Calculations on V_O-mediated C_O diffusion in rutile titanium dioxide (charge state 0) with r2SCAN meta-GGA (remark: The test that the top is a first-order saddle didn't settle; this method missed its lab check) yield a migration barrier (in all three dimensions) of 1.47 eV.
With CCSD(T) embedded in RPA+, we obtain for Ni_i diffusion in θ-aluminum oxide (charge state 0) (remark: this method missed its lab check) a migration barrier (along [0 1 0]) of 0.38 eV.
Calculations on Ta_i diffusion in monoclinic hafnia (charge state +5) with HSE06 hybrid DFT (remark: r2SCAN's value in the smaller cell, where this and the later corrections are taken, differs from the larger cell's by 0.25 eV; this method missed its lab check) yield a migration barrier (along [1 0 1]) of 2.36 eV.
With r2SCAN meta-GGA, we obtain for Ge migration by the interstitial mechanism in AlN (P63mc) (wurtzite, charge 0) a migration barrier (within the (0 0 1) plane) of 1.10 eV and a upper bound on the migration barrier (in all three dimensions) of 1.53 eV.
Calculations on N migration by the vacancy mechanism in GeO2 (α-quartz, on O's site, paired with a vacancy of O, charge -1) with RPA+ on HSE06's orbitals (remark: At the highest saddle the closed shell isn't the lowest electronic state; this method missed its lab check) yield a migration barrier (in all three dimensions) of 3.58 eV.
Calculations on Co_i diffusion in zincblende zinc sulphide (charge state +1, unpaired electrons: 2) with RPA+ on HSE06's orbitals (remark: this method missed its lab check) yield a migration barrier (in all three dimensions) of 0.69 eV.
With CCSD(T) embedded in RPA+, we obtain for Si migration by the interstitial mechanism in GaN (wurtzite, charge +2) (remark: In r2SCAN a form with the displaced host atom further from the guest, or the host further rearranged, lies up to 0.3 eV below the lowest compact form; this method missed its lab check) a migration barrier (within the (0 0 1) plane) of 1.19 eV.
With r2SCAN meta-GGA, we obtain for V_La-mediated Zr_La diffusion in hexagonal lanthana (P-3m1, trigonal) (charge state -2) a migration barrier (within the (0 0 1) plane) of 1.81 eV, a top of the highest hop in which the guest moves of 1.81 eV and a upper bound on the migration barrier (in all three dimensions) of 2.90 eV.
With HSE06 hybrid DFT, we obtain for V_Ga-mediated Ca_Ga diffusion in β-gallium(III) oxide (C2/m, monoclinic) (charge state -4) (remark: The guest and the vacancy have formal charges of one sign, so they may repel, and be kept together only by the definition; In r2SCAN a form with the empty site further from the guest, or the host further rearranged, lies up to 0.5 eV below the lowest compact form; The r2SCAN search in 90 sites also met a path whose top is at only about 1.8 eV) a migration barrier (along [0 1 0]) of 2.16 eV and a top of the highest hop in which the guest moves of 1.60 eV.
Calculations on Br_i diffusion in GaSb (gallium antimonide) (charge state +1) with HSE06 hybrid DFT (remark: The final single points moved r2SCAN's barrier by -0.14 eV, so it depends on the k-points, or on which electronic state a run finds; not checked against measurements) yield a migration barrier (in all three dimensions) of 1.22 eV.
Calculations on Mg_i diffusion in zincblende boron nitride (F-43m, cubic) (charge state +2) with HSE06 hybrid DFT yield a migration barrier (in all three dimensions) of 1.30 eV.
With HSE06 hybrid DFT, we obtain for V_In-mediated Sc_In diffusion in bixbyite indium(III) oxide (charge state -3) (remark: this method missed its lab check) a migration barrier (in all three dimensions) of 2.21 eV.
Calculations on N_i diffusion in zircon-type ZrSiO4 (I41/amd, tetragonal) (charge state +3) with HSE06 hybrid DFT yield a migration barrier (in all three dimensions) of 2.68 eV.
Calculations on In_i diffusion in Si (silicon) (charge state +1) with r2SCAN meta-GGA yield a migration barrier (in all three dimensions) of 1.03 eV.
Calculations on Pt_i diffusion in zircon-type hafnium silicate (I41/amd, tetragonal) (charge state +2) with r2SCAN meta-GGA yield a migration barrier (along [0 0 1]) of 1.14 eV and a upper bound on the migration barrier (in all three dimensions) of 2.65 eV.
With r2SCAN meta-GGA, we obtain for Sb migration by the interstitial mechanism in SiC (F-43m) (3C, charge +3) (remark: r2SCAN's barrier changed by -0.59 eV from the smaller supercell to the larger, so it may not be converged in the cell's size; In r2SCAN a form with the displaced host atom further from the guest, or the host further rearranged, lies up to 0.5 eV below the lowest compact form) a migration barrier (in all three dimensions) of 3.45 eV.
With HSE06 hybrid DFT, we obtain for Ti_i diffusion in orthorhombic disilicon dinitride oxide (charge state +2, unpaired electrons: 2) (remark: this method missed its lab check) a migration barrier (along [0 0 1]) of 0.87 eV.
Calculations on N_i diffusion in ZnSe (zinc selenide) (charge state 0, unpaired electrons: 1) with RPA+ on HSE06's orbitals (remark: this method missed its lab check) yield a migration barrier (in all three dimensions) of 1.28 eV.
With r2SCAN meta-GGA, we obtain for N_i diffusion in Ge (germanium) (charge state -1) (remark: At the lowest form or the saddle a carrier is only weakly bound, and spreads over much of the supercell) a migration barrier (in all three dimensions) of 0.64 eV.
With RPA+ on r2SCAN's orbitals, we obtain for V_Ga-mediated Zn_Ga diffusion in GaAs (gallium arsenide) (charge state -4) (remark: The guest and the vacancy have formal charges of one sign, so they may repel, and be kept together only by the definition; this method missed its lab check) a migration barrier (in all three dimensions) of 2.01 eV.
With HSE06 on a learned potential's paths, we obtain for K_i diffusion in K2S3 (potassium trisulfide) (Cmc21, orthorhombic) (ion charge: 1, path: the easiest) a migration barrier of 0.20 eV.
Calculations on V_Nb-mediated Ta_Nb diffusion in Nb (niobium) with r2SCAN meta-GGA yield a migration barrier (in all three dimensions) of 0.57 eV, a top of the highest hop in which the guest moves of 0.57 eV, an activation energy of diffusion of 3.39 eV, a vacancy formation energy of 2.82 eV and a solute-vacancy binding energy (positive if they attract) of 0.01 eV. Experiment gives Nb (Im-3m) an activation energy of diffusion of 99.3 kcal/mol (for Ta).
Calculations on Ru_i diffusion in monoclinic zirconium dioxide (charge state +4, unpaired electrons: 2) with HSE06 hybrid DFT (remark: this method missed its lab check) yield a migration barrier (along [1 0 1]) of 2.86 eV.
With HSE06 hybrid DFT, we obtain for Ge_i diffusion in InP (indium phosphide) (charge state +2) a migration barrier (in all three dimensions) of 1.37 eV.
With r2SCAN meta-GGA, we obtain for H_i diffusion in rhombohedral lithium tantalate (R3c, rhombohedral) (charge state +1) a migration barrier (along [1 -1 -1]) of 0.54 eV and a upper bound on the migration barrier (in all three dimensions) of 0.88 eV.
Calculations on Au_i diffusion in rhombohedral LAO (R-3c, rhombohedral) (charge state +3) with HSE06 hybrid DFT yield a migration barrier (in all three dimensions) of 3.05 eV.
With HSE06 hybrid DFT, we obtain for P_i diffusion in rutile tin dioxide (P42/mnm, tetragonal) (charge state +5) (remark: r2SCAN's barrier changed by +0.60 eV from the smaller supercell to the larger, so it may not be converged in the cell's size) a migration barrier (along [0 0 1]) of 1.41 eV.
With r2SCAN meta-GGA, we obtain for Ga_i diffusion in orthorhombic yttrium fluoride (Pnma, orthorhombic) (charge state +3) a migration barrier (along [0 1 0]) of 1.98 eV and a upper bound on the migration barrier (in all three dimensions) of 2.30 eV.
With HSE06 on a learned potential's paths, we obtain for vacancy-mediated lead self-diffusion in molybdomenite (lead selenite) (ion charge: 2, path: the easiest) a migration barrier of 1.23 eV.
Calculations on vacancy-mediated potassium self-diffusion in rocksalt potassium bromide (charge state -1) with RPA+ on HSE06's orbitals yield a migration barrier (one hop, over the shortest distance, 4.67 Å) of 0.68 eV.
Calculations on Ar_i diffusion in ZnO (zinc oxide) (charge state 0) with RPA+ on r2SCAN's orbitals (remark: this method missed its lab check) yield a migration barrier (within the (0 0 1) plane) of 0.74 eV.
Calculations on Be migration by the interstitial mechanism in GaP (zinc-blende, charge +2) with CCSD(T) embedded in RPA+ yield a migration barrier (in all three dimensions) of 0.96 eV.